DFT results

## ordered CdTe0.25Se0.75 [P-4m2]
r2SCAN+rVV10 results
density: 5.66 g/cm³
energy above competing phases: 10 meV/atom
cohesive energy: 2.66 eV/atom

## Ti4Mn2C5As [P6_3/mmc]
DFT-r2SCAN results
density: 5.69 g/cm³
cohesive energy: 6.19 eV/atom
states at Fermi level: 0.227 per eV per atom

## Mo2Sb3P2 [Amm2]
r2SCAN+rVV10 results
density: 6.93 g/cm³
energy above competing phases: 126 meV/atom
cohesive energy: 4.22 eV/atom
states at Fermi level: 0.43 per eV per atom

## Lu2Bi3 [P4/nmm]
r2SCAN+rVV10 results
density: 10.51 g/cm³
cohesive energy: 4.00 eV/atom
states at Fermi level: 0.308 per eV per atom

## vanadium arsenide [P6_3/mmc]
DFT-r2SCAN results
density: 6.25 g/cm³
cohesive energy: 4.32 eV/atom
states at Fermi level: 0.298 per eV per atom
measured: VAs (Pnma): density 6.28 g/cm³

## Cs2K4CdP2Te [R-3m]
DFT-r2SCAN results
density: 2.76 g/cm³
cohesive energy: 2.16 eV/atom

## PtIn2GeS5 [P2_1/m], spin-unpolarized
r2SCAN+rVV10 results
density: 5.76 g/cm³
cohesive energy: 4.06 eV/atom

## BiAuHfTe4 [C2/m]
r2SCAN+rVV10 results
density: 7.93 g/cm³
energy above competing phases: 84 meV/atom
cohesive energy: 3.74 eV/atom

## Li2Ru2B3 [I4/mmm]
DFT-r2SCAN results
density: 4.65 g/cm³
cohesive energy: 4.81 eV/atom
states at Fermi level: 0.23 per eV per atom

## AuCrF3 [C2/m]
r2SCAN+U results
density: 5.99 g/cm³
energy above competing phases: 214 meV/atom
states at Fermi level: 0.12 per eV per atom

## ZrTaOs2 [Pm-3m]
DFT-r2SCAN results
density: 16.25 g/cm³
energy above competing phases: 73 meV/atom
cohesive energy: 7.91 eV/atom
states at Fermi level: 0.87 per eV per atom

## Li3Nb3Mo4B20 [Immm]
DFT-r2SCAN results
density: 5.76 g/cm³
energy above competing phases: 33 meV/atom
cohesive energy: 6.23 eV/atom
states at Fermi level: 0.19 per eV per atom

## Ga2O [P21/c]
DFT-r2SCAN results
density: 5.39 g/cm³
energy above competing phases: 70 meV/atom
cohesive energy: 3.95 eV/atom
states at Fermi level: 0.11 per eV per atom
measured: Ga2O (phase not stated): density 4.77 g/cm³

## Ba4IrO7 [C2]
DFT-r2SCAN results
density: 6.89 g/cm³
energy above competing phases: -34 meV/atom
cohesive energy: 5.28 eV/atom

## ZrV2O4 [Fd-3m]
r2SCAN+U results
density: 5.06 g/cm³

## Cs2Cm2O5 [Pbam]
DFT-r2SCAN results
density: 7.59 g/cm³
energy above competing phases: 56 meV/atom
cohesive energy: 4.98 eV/atom
states at Fermi level: 0.10 per eV per atom

## Ga5BiP4 [P-3m1]
r2SCAN+rVV10 results
density: 5.61 g/cm³
energy above competing phases: 231 meV/atom
cohesive energy: 3.37 eV/atom
states at Fermi level: 0.16 per eV per atom

## Nb [Pm-3n]
DFT-r2SCAN results
density: 8.34 g/cm³
cohesive energy: 6.33 eV/atom
states at Fermi level: 1.29 per eV per atom
measured: Nb (Im-3m): cohesive energy 7.57 eV per atom; Nb (bcc, Im-3m): density 8.6 g/cm³ (293 K)

## TaFeAl2 [P3m1]
DFT-r2SCAN results
density: 8.27 g/cm³
energy above competing phases: 147 meV/atom
cohesive energy: 5.14 eV/atom
states at Fermi level: 0.48 per eV per atom

## LaMg2GaO5 [P1]
DFT-r2SCAN results
density: 5.61 g/cm³
energy above competing phases: 90 meV/atom
cohesive energy: 5.59 eV/atom

## CaLaSc2Ta4O12 [Pmmm]
r2SCANh results
density: 7.86 g/cm³
energy above competing phases: 35 meV/atom

## Co2Sc2Se5 [P-1]
r2SCAN+rVV10 results
density: 4.96 g/cm³
energy above competing phases: 136 meV/atom
cohesive energy: 4.64 eV/atom

## Mg7Fe22O40 [Cm]
r2SCAN+U results
density: 4.49 g/cm³
energy above competing phases: 60 meV/atom

## CoMnBO5 [P2_1/c]
DFT-r2SCAN results
density: 5.03 g/cm³
energy above competing phases: 26 meV/atom
cohesive energy: 5.48 eV/atom

## Zn2HfO4 [Pc]
DFT-r2SCAN results
density: 7.69 g/cm³
energy above competing phases: 41 meV/atom
cohesive energy: 5.48 eV/atom

## Cs(O2)2Cl [Cm]
DFT-r2SCAN results
density: 2.82 g/cm³
energy above competing phases: 50 meV/atom
cohesive energy: 2.94 eV/atom
measured: Cs(O2)2Cl (Pnma): density 3.33 g/cm³ (277 K)

## SrLa2MnO6 [C2/c]
r2SCAN+U results
density: 5.86 g/cm³

## Be3SiS5 [P6_3mc]
DFT-r2SCAN results
density: 1.82 g/cm³
energy above competing phases: 236 meV/atom
cohesive energy: 4.26 eV/atom

## VMo3N4 [P6_3mc]
DFT-r2SCAN results
density: 8.36 g/cm³
energy above competing phases: 69 meV/atom
cohesive energy: 5.77 eV/atom
states at Fermi level: 0.43 per eV per atom

## SrCaZnGeS5 [Pca2_1]
DFT-r2SCAN results
density: 3.44 g/cm³
cohesive energy: 4.10 eV/atom

## Ge3Se4 [R-3m]
r2SCAN+rVV10 results
density: 5.73 g/cm³
energy above competing phases: 69 meV/atom
cohesive energy: 3.48 eV/atom
states at Fermi level: 0.35 per eV per atom

## Hf2GeO6 [P-1]
DFT-r2SCAN results
density: 8.85 g/cm³
energy above competing phases: 38 meV/atom
cohesive energy: 6.85 eV/atom